Computed values

TiGeO3 [R-3] was studied in r²SCAN+U+rVV10, where its E_form equals -2.4 eV atom⁻¹.

A (1 0 5) slab of HoFe2B2 [I4/mmm] was studied in DFT-r2SCAN, where its work function Φ equals 3.1 eV.

Within r²SCAN, with independent particles, Ga7Pb2 [P-31m] is found to have a film extinction coefficient at 248 nm of 2.73 and a n (film, λ = 248 nm) of 0.43.

Within DFT-HSE06, Zn3SeS2 [Cc] is found to have a computed smallest direct band-gap energy Eg,dir of 2.90 eV, a computed band gap with SOC of 2.83 eV, a density of 4.48 g cm⁻³ and a decomposition energy (negative if stable) of 6 meV atom⁻¹.